Calculated properties

With r²SCAN+SOC, we obtain for trigonal ZrTaSeTe$_3$ [No. 156] (under biaxial strain of +1% in the (0001) plane, other dimensions fixed) an electronic density of states near the Fermi level (within about 0.2 eV) of 0.490 states/eV per atom.
With DFT-HSE06, we obtain for Cd3ZnTe3S [Pmm2] (+2% uniaxial strain along [001]) a volume per atom of 31 Å^3/atom.
With DFT-r2SCAN, we obtain for ZnSiN2 [P3m1] (at 9 GPa) a computed band gap of 1.4 eV.
Calculations on monoclinic SrMoF$_6$ [No. 12] (-0.75% (100) biaxial strain) with DFT (LDA) yield an electronic density of states near the Fermi level (within about 0.2 eV) of 0.948 states/eV per atom, a near-E$_F$ spin polarization of 100 % and a largest single-site spin moment (m$_{max}$) of 1.520 μB.
Calculations on W3VSe4Te4 [Pmm2] with TM (remark: doubtful: it includes the strain energy of another functional's geometry) yield a formation enthalpy of -0.4 eV/atom.
Calculations on tetragonal PoAlGaS$_4$ [No. 82] with SCAN+rVV10 yield a formation enthalpy of -0.8 eV/atom.
With DFT-PBEsol, we obtain for trigonal Ga$_3$AlP$_2$As$_2$ [No. 156] (+0.8% [1$\bar{1}$00] uniaxial strain) (remark: doubtful) an average electronic part of the relative permittivity of 11.00 and a static refractive index n(0) averaged over directions of 3.316.
With DFT-HSE06, we obtain for hexagonal MoN [No. 194] (+2.4% (10$\bar{1}$0) biaxial strain) a softest optical mode frequency at q = 0 (negative if unstable) of 105.1 cm-1.
With DFT-HSE06, we obtain for tetragonal Mg$_2$Y$_2$Au$_2$AgZn [No. 115] a volume per atom of 21 Å^3/atom.
Calculations on monoclinic FeRh$_5$ [No. 10] with DFT-r2SCAN yield an electronic density of states near the Fermi level (within about 0.4 eV) of 1.161 states/eV per atom, a near-E$_F$ spin polarization of 18.90 %, a highest zone-center phonon frequency of the computed cell of 255.9 cm-1 and a largest single-site spin moment (m$_{max}$) of 3.357 μB.
Calculations on orthorhombic CaAg$_3$Ga$_2$ [No. 65] (+2% (001) biaxial strain) with DFT-PBEsol yield a softest optical mode frequency at q = 0 (negative if unstable) of 47.88 cm-1.
Calculations on hexagonal Si$_5$C [No. 187] with MEAM (force field) yield a softest optical mode frequency at q = 0 (negative if unstable) of -63.38 cm-1.
With r²SCAN+D4, we obtain for RbLi2H3 [Immm, no. 71] a computed band gap of 3.4 eV.
Calculations on rhombohedral MgInGaHfO$_6$ [No. 146] with DFT-PBEsol yield an incompressibility of 174 GPa.
Calculations on orthorhombic Zr$_2$TiPt$_3$GeSi$_2$ [No. 44] with DFT-PBEsol yield an average electronic part of the relative permittivity of 17.30 and a static refractive index n(0) averaged over directions of 4.160.
With WC, we obtain for rhombohedral Pt$_3$Se$_2$ [No. 155] a formation enthalpy of 0.1 eV/atom.
Calculations on cubic Hf$_3$ZrIr$_4$As$_4$ [No. 215] with AM05 yield a polycrystalline shear modulus in the Voigt-Reuss-Hill approximation of 65.29 GPa, a modulus of elasticity (Hill average) of 174.4 GPa, a highest zone-center phonon frequency of the computed cell of 243.7 cm-1, a mixing enthalpy with respect to F$\bar{4}$3m ZrIrAs and F$\bar{4}$3m HfIrAs of -0.223 meV/atom, an isotropic Poisson ratio (VRH) of 0.336 and a longitudinal wave velocity of the polycrystalline aggregate of 4.568 km/s.
Calculations on hexagonal Mg$_7$Sn [No. 187] with DFT-HSE06 yield a computed band gap of 0.0 eV.
With r²SCAN+D3(BJ), we obtain for monoclinic Bi$_2$S$_2$Te [No. 12] (+1.5% axial strain along [100] at fixed cross-section) (remark: without LO-TO splitting) a highest-frequency Γ mode without LO–TO splitting of 239 cm-1.
Calculations on trigonal MgYNi$_2$Ga$_2$ [No. 164] with DFT-HSE06 yield a formation enthalpy of -0.5 eV/atom.
Calculations on rhombohedral CdGaPSe [No. 160] with DFT-PBEsol (remark: without LO-TO splitting) yield a highest-frequency Γ mode without LO–TO splitting of 326 cm-1.
With SevenNet-0 (machine-learned potential), we obtain for ScAgS2 [P3m1] a softest optical mode frequency at q = 0 (negative if unstable) of 42.19 cm-1.
With PET-OMAD-S (machine-learned potential), we obtain for NbHf5C6 [P-3m1] an incompressibility of 238 GPa.
With DFT-r2SCAN, we obtain for tetragonal Ti$_2$Sn [No. 139] (with the lattice vectors of Hf$_2$Sn) an electronic density of states near the Fermi level (within about 0.2 eV) of 1.305 states/eV per atom and a mean carrier speed at the Fermi energy of 1.702 10⁵ m/s.